DFT results

According to PBEsol+SOC, the half-Heusler DyPtSb(110) surface (4.6 Å film) has a surface energy σ of 1.12 J m-2.
At the DFT (PBEsol) level, In substituting for Tl in TlSbP2S6 (P21) (1 in 4) (remark: doubtful: the cell isn't fully relaxed) shows a substitution energy E_sub of 0.36 eV.
According to DFT (r2SCAN), Fe substituting for Mg in MgCu2SiS4 (Pmn21) (1 in 4) has a net magnetic moment of the simulation cell (spin only) of 4 μ_B and a largest local spin magnetic moment μ_spin of 3.327 μ_B.
According to DFT (r2SCAN), Sn3SiGe4C8 (Fmm2, no. 42) has a direction-averaged hole mass mh (harmonic mean) of 0.358 m₀ and an E_mix (ref. SiGeC2 and SnGeC2, both P-4m2) of 7.233 meV atom⁻¹.
At the PBEsol+DMFT level, molybdenum substituting for chromium (Mo_{Cr}) in CaCrNiAs2 (I-4m2, no. 119) (1 in 5) shows a maximum PM-phase persistent d-shell moment of 2.414 μ_B and a maximum short-time (τ = 0) d-shell moment of 3.024 μ_B.
According to DFT (r2SCAN), hafnium substituting for molybdenum (Hf_{Mo}) (next to 8 Mo) in Ta3Mo5 (Im-3m, no. 229) (1 in 20) has a lattice parameter a of 6.420 Å, an average of the 8 shortest interatomic distances from the doping site of 2.837 Å and a change in average atomic volume of 0.875 %.
At the hybrid DFT (HSE06) level, In3GaAl3P7 (Cm) shows a calculated largest spacing between adjacent energy levels near the Fermi level of 1.842 eV and a calculated gap between the highest occupied and lowest unoccupied levels of 1.842 eV.
At the HSE06+D3(BJ) level, P substituting for Se (site 5 of 5) in Hf3ZrSe5Te3 (Cm) (10% P) (remark: doubtful: the cell isn't fully relaxed) shows a calculated gap between the highest occupied and lowest unoccupied levels of 0.000 eV.
According to DFT (PBEsol), the ZrAuZn2(110) surface (F-43m, no. 216) (6.8 Å film) has a density of states within about 0.2 eV of the Fermi energy of 0.629 states/eV per atom.
According to DFT (r2SCAN), zirconium substituting for yttrium (Zr_{Y}) (site 1 of 4) in Y4Al4O11 (Pm, no. 6) (1 in 8) has a net magnetic moment of the simulation cell (spin only) of 1 μ_B and a largest local spin magnetic moment μ_spin of 0.526 μ_B.
At the rVV10 level, MoSSe (R3m) shows an average volume per atom of 19.9 A^3/atom.
Measurements on Li2O (Fm-3m) find a band gap of 8.0 eV (single crystal). At the PBEsol+SOC level, Li2O (Pnma) shows a calculated largest spacing between adjacent energy levels near the Fermi level of 5.720 eV and a calculated gap between the highest occupied and lowest unoccupied levels of 5.720 eV.
According to hybrid DFT (HSE06), the Hf4SbAsP2(11-20) surface (P-6m2, no. 187) (3.7 Å film) has a density of states within about 0.2 eV of the Fermi energy of 0.356 states/eV per atom.
According to DFT (PBEsol), Y6SbP2S3 (C2/m, no. 12) has a heat of formation of -1.85 eV per atom.
According to hybrid DFT (HSE06), Ti4NiAl7 (Immm, no. 71) has a calculated energy band gap of 0.00 eV.
According to rMS-RPBEl, Fe5Al4Si (P4/mmm, no. 123) has a magnetic moment of 0.27 μ_B/atom.
At the hybrid DFT (HSE06) level, CsHg (P-1, no. 2) shows a density of states within about 0.4 eV of the Fermi energy of 0.610 states/eV per atom.
According to DFT (r2SCAN), a neutral vacancy on the scandium sublattice (V_{Sc}) (next to 2 Sc, 2 Si and 10 Zn) in Sc2Zn3Si (Fmmm, no. 69) (36-atom cell, from the pure elements) has a formation energy of 2.76 eV.
According to rVV10, a 2D sheet of chromium disulfide (CrS2) (R3m, no. 160) (2 layers) has a cleavage energy Ecl of 0.48 J m-2.
According to hybrid DFT (HSE06), Co4Pd2PtMn2 (C2/m, no. 12) has a calculated energy band gap of 0.00 eV.
At the hybrid DFT (HSE06) level, the Pt2Pd4In(001) surface (C2/m, no. 12) (12.5 Å film) shows a vacuum work function of 5.30 eV.
At the hybrid DFT (HSE06) level, PuIn (P4/mmm, no. 123) shows a density of states within about 0.2 eV of the Fermi energy of 0.584 states/eV per atom, a spin polarization P close to the Fermi level of 48.87 % and a largest local spin magnetic moment μ_spin of 5.246 μ_B.
According to SevenNet-0 (machine-learned potential), RbK3C4O4 (Amm2) has a Γ-point frequency of the computational cell's topmost phonon branch of 2253 1/cm.
According to hybrid DFT (HSE06), ZrSeH2 (R3m, no. 160) has a lattice parameter a of 3.495 Å, a cell parameter along the c axis of 13.81 Å, a density of 5.873 g/cm3, a mean nearest-neighbour (NN) spacing of 2.178 Å and an average nearest-neighbor distance around Zr (CN = 6) of 2.098 Å.